First-principles data

Calculations on tetragonal P42/nmc Hf$_{0.5}$Zr$_{0.5}$O$_2$ with Ta substituting 3.12% of the cation sites and N substituting 1.56% of the anion sites (stress-free, one quasi-random Zr16Hf15TaO63N cell) with r²SCAN+rVV10 yield a mean Bader charge of Ta of 2.89 e, a mean Bader charge of Hf of 2.74 e, a mean Bader charge of Zr of 2.70 e, a mean Bader charge of O of -1.36 e and a mean Bader charge of N of -1.63 e. Calculations on polar orthorhombic (Pca21) ZrO2 with Te on 6.25% of the cation sites (stress-free, one quasi-random Zr30Te2O64 cell) with DFT-HSE06 (remark: not checked against measurements) yield a lattice constant a of 5.292 Å, a lattice constant b of 5.074 Å and a lattice constant c of 5.094 Å.